Compound & Symmetry & System & Theory & Electron affinity [eV] & measured \\
\hline
θ-Al₂O₃(001) slab & - & film thickness 10.9 Å & PBEsol+D3(BJ) & 3.70 & Al2O3 (phase not stated): electron affinity 1.92 eV \\
InGa2N2As & P3m1 & (11-20) surface, 5.3 Å film & r2SCAN meta-GGA & 4.48 & - \\
Ag3AsSe4 & Pmn21 & (100) surface, 11.9 Å film & DFT (PBEsol) & 4.55 & - \\
Ag₃AsS₄(100) slab & I4̄2m & film thickness 14.1 Å & r2SCAN meta-GGA & 5.01 & - \\